Computed values

formula & symmetry & system & theory & remark & result \\
\hline
ordered Cd$_{0.8}$Zn$_{0.2}$Te & Cm & - & DFT (PBEsol) & - & lowest ω$_{opt}$(Γ) (< 0 if imaginary) 32.70 cm^-1 \\
NbMnFeAl & F-43m & (110) surface, 4.2 Å film & hybrid DFT (HSE06) & - & net spin moment 1.20 Bohr magnetons per atom \\
SrZn$_2$Sn$_2$ & P2$_1$/m & - & v2-sregTM & - & N(E) within ~0.2 eV of E$_F$ 0.221 states/eV per atom \\
GeSiC$_3$ & Cm & neutral silicon-on-germanium antisite (Si$_\text{Ge}$) (4-fold site), 30 atoms per supercell & DFT (r2SCAN) & - & N(E) within ~0.4 eV of E$_F$ 0.111 states/eV per atom \\
(001) SrNbO$_3$ surface & Pnma & 5.7-Å-thick slab & hybrid DFT (HSE06) & - & E$_{vac}$ − E$_F$ 2.46 eV \\
(001) Bi$_2$SSe$_2$ surface & Pnma & 5.8-Å-thick slab & HISS & - & EA 4.39 eV \\
delta-AuSn & - & substitutional scandium impurity at the gold site (Sc$_\text{Au}$), sublattice concentration 1/16 & DFT (r2SCAN) & - & lattice parameter a 4.364 Å; lattice constant c 5.625 Å; average distance from the impurity site to the 8 nearest atoms 2.933 Å; atomic volume change ΔΩ/Ω$_0$ 0.834 % \\
δ-Al$_3$Ni$_2$ & - & substitutional lead impurity at the aluminum site (Pb$_\text{Al}$) (11-fold site), sublattice concentration 1/18 & rev-vdW-DF2 & doubtful: it includes the strain energy of another functional's geometry & ΔE$_{sub}$ 2.19 eV \\
(010) CdSiPAs surface & Cc & 4.1-Å-thick slab & HISS & - & EA 4.12 eV \\
(010) La$_5$YIn$_6$ surface & Immm & 7.7-Å-thick slab & DFT (r2SCAN) & - & E$_{surf}$ 1.05 J/m2 \\
Mg4RhAg3 & P4/mmm & - & hybrid DFT (HSE06) & - & volume per atom 17.4 Å^3/atom \\
HgCoC$_4$N$_4$S$_4$ & C2 & neutral cobalt self-interstitial (Co$_\text{i}$), 28 atoms per supercell & DFT (r2SCAN) & - & maximum host-atom displacement 0.691 Å \\